Calculated properties

According to r2SCAN meta-GGA, tetragonal RbKCuAuCl2Br4 (I-4m2) has an energy relative to the composition-weighted average of Rb2CuAuCl2Br4 and K2CuAuCl2Br4 in their I4/mmm forms of 0.274 meV/atom.

According to optB88-vdW, triclinic Hf4Ni2AsP (P-1) has an average DOS within approximately ±0.4 eV of the Fermi level of 0.667 states/eV per atom.

At the HSE06 hybrid DFT level, CaPb2SnTe4 (P2/m) shows a calculated maximum gap around the Fermi energy of 0.923 eV and a calculated energy gap between occupied and unoccupied states of 0.923 eV.

At the r2SCAN meta-GGA level, a thin film exposing the (100) face of Hf2IrSi2 (roughly 8 angstroms thick, using the ordered phase's crystallographic axes, outermost iridium atoms replaced by cobalt) (remark: doubtful) shows a workfunction of 4.18 eV.

According to HSE06 hybrid DFT, an Os substitutional on U in cubic double perovskite Ba2UZnO6 (1 out of 4) (remark: doubtful: it includes the strain energy of another functional's geometry) has a substitutional energy of 10.09 eV.

At the GAM level, a neutral interstitial N atom in hexagonal TaNbC2 (P-6m2) (32 atoms per supercell, pure elements as reference) (remark: doubtful: it includes the strain energy of another functional's geometry) shows a defect formation energy of 2.02 eV.

According to HSE06 hybrid DFT, a (10-10) slab of trigonal Sr2CaAg3 (P-3m1) (4.6 Å thick) (remark: doubtful: it includes the strain energy of another functional's geometry) has a surface energy γ of 0.54 J m⁻².

According to DFT-LDA, a (100) slab of orthorhombic SrMgSi (Pnma) (3.9 Å thick) has a workfunction of 3.25 eV.

According to MACE-MPA-0 (machine-learned potential), a neutral Rh vacancy in cubic CaRh3O4 (Pm-3n) (32 atoms per supercell, pure elements as reference) has a defect formation energy of 0.47 eV.

According to r2SCAN+SOC, a La substitutional on Y (site 2 of 3) in monoclinic Y3Sc2InN6 (Cm) (1 out of 6) has a substitutional energy of 1.68 eV.

At the r2SCAN+D3(BJ) level, H substituting for O in Be2BO3F (R-3c) (1 in 18) shows a M_tot per cell of 1 Bohr magnetons and a largest atomic spin magnetic moment of 0.042 Bohr magnetons.

At the HSE06 hybrid DFT level, a (110) slab of cubic NbRhSb (F-43m) (8.7 Å thick) shows a calculated electronic band gap of 0.35 eV.

At the SG4 level, a (11-20) slab of trigonal VWTaC3 (P3m1) (4.6 Å thick) shows a calculated electronic band gap of 0.00 eV.

At the MACE-MPA-0 (machine-learned potential) level, a Mn substitutional on Cr in monoclinic CrAl5 (C2/c) (1 out of 6) shows a substitutional energy of -0.44 eV.

According to HSE06 hybrid DFT, Ti2VCN2 (I4/mmm) has a calculated electronic band gap of 0.00 eV.

At the r2SCAN+SOC level, a neutral Sn-on-Zr antisite (4-fold site) in Zr6AuSn2 (P31m) (27-atom cell, from the pure elements) (remark: doubtful: it includes the strain energy of another functional's geometry) shows a defect formation energy of 0.29 eV.

According to DFT (PBEsol), a (001) film of Al5Se8 (about 10 Å thick, with Te for the outermost Se) has a workfunction of 5.37 eV.

At the r2SCAN meta-GGA level, a (100) slab of tetragonal NbZnGa (P4/nmm) (7.3 Å thick) shows a workfunction of 4.50 eV.

According to EV93, a neutral C interstitial in Mo2CuAl9 (P312) (36-atom cell) has an average DOS within approximately ±0.4 eV of the Fermi level of 0.355 states/eV per atom.

According to SevenNet-0 (machine-learned potential), a neutral Hf-on-Cu antisite defect in tetragonal Hf4CuZn3 (P4/mmm) (32 atoms per supercell, pure elements as reference) has a defect formation energy of 0.73 eV.

According to HSE06 hybrid DFT, a (10-10) slab of rhombohedral Ta6Mo (R-3) (10.5 Å thick) has an average DOS within approximately ±0.2 eV of the Fermi level of 0.833 states/eV per atom.

At the r2SCAN meta-GGA level, a neutral Sn-on-Se antisite (next to 6 Sn) in CdSn3Se4 (R-3m) (32-atom cell, from the pure elements) (remark: doubtful) shows a defect formation energy of 1.89 eV.

According to DFT (PBEsol), Ba5SrTiO8 (Immm) has a calculated electronic band gap of 2.27 eV.

At the DFT (PBEsol) level, a 2D sheet of TaMoS2Te2 (remark: doubtful) shows a workfunction of 4.87 eV.

According to HSE06 hybrid DFT, a neutral Sb-on-Al antisite defect in orthorhombic In3AlP2Sb2 (Cmm2) (32-atom supercell) has a calculated maximum gap around the Fermi energy of 0.622 eV and a calculated energy gap between occupied and unoccupied states of 0.622 eV.

At the HSE06 hybrid DFT level, a thin film exposing the (100) face of SrScHfPt2 (thickness ~9 Å, Ir replacing the outermost Pt atoms) (remark: doubtful: this k-mesh is coarse for a metal) shows a workfunction of 3.18 eV.

At the r2SCAN meta-GGA level, Ir substituting for Co in Hf4CoBi2 (C2/c) (1 in 4) shows a substitutional energy of -1.42 eV.

According to HLE16, Br substituting for Te (site 2 of 3) in a sheet of Bi2Te3 (1 in 18) (remark: doubtful) has a workfunction of 4.96 eV.

According to DFT (PBEsol), a Cd substitutional on In (site 6 of 6) in monoclinic ZnIn6GeN8 (Pm) (1 out of 12) (remark: doubtful) has a M_tot per cell of 0.113 Bohr magnetons and a largest atomic spin magnetic moment of 0.034 Bohr magnetons.

According to DFT (PBEsol), BaGa2O4 (P6322) has an electron effective mass m* of 0.35 m0.

According to DFT (PBEsol), a (11-20) slab of rhombohedral Sr2YSbO6 (R-3) (11.7 Å thick) has a calculated min. direct gap of 2.462 eV.

According to HISS, an As substitutional on Si (4-fold site) in orthorhombic La2Cu4ZnSi3 (C222) (1 out of 9) has an average DOS within approximately ±0.4 eV of the Fermi level of 0.310 states/eV per atom.